transition-state theory on RPBE//r2SCAN+rVV10 run on α-cristobalite SiO₂(101) with 4.9 Q3 silanols per nm², etch step (*O)3Si(OH) + H2O(g) → (*O)2Si(OH)2 + *OH (H2O breaking the Si-O back bond), simulation cell with a 1.63 nm² cross-section parallel to the surface (remark: r2SCAN+rVV10 missed its lab check on barriers) finished: log10(rate/s⁻¹) per free site, from the gas at 1 Torr and 25 °C = -22.5, log10(rate/s⁻¹) per free site, from the gas at 1 Torr and 250 °C = -12.2, log10(rate/s⁻¹) per free site, from the gas at 1 Torr and 600 °C = -6.6, common logarithm of the elementary-step rate constant in s⁻¹ at 25 °C, referenced to the adsorbed state = -17.1, common logarithm of the elementary-step rate constant in s⁻¹ at 250 °C, referenced to the adsorbed state = -4.5, common logarithm of the elementary-step rate constant in s⁻¹ at 600 °C, referenced to the adsorbed state = 2.1
transition-state theory on HSE06-D3(BJ)//r2SCAN+rVV10 run on H-terminated Si(001)-(2×1) with nonrebonded SB steps, reaction SiCl2(g) + H* → SiHCl2* (insertion in a surface bond) at a surface Si atom at a step's edge, cell cross-section 4.73 nm² parallel to the surface (remark: not checked against measurements) finished: log10(rate/s⁻¹) per free site from the gas at 1 Torr, 400 °C = 1.6, log10(rate/s⁻¹) per free site from the gas at 1 Torr, 600 °C = 1.6, log10(rate/s⁻¹) per free site from the gas at 1 Torr, 800 °C = 1.5, log10(rate/s⁻¹) per free site from the gas at 1 Torr, 1000 °C = 1.6, log k (base 10, s⁻¹) referenced to the adsorbed state, T = 400 °C = 8.1, log k (base 10, s⁻¹) referenced to the adsorbed state, T = 600 °C = 9.0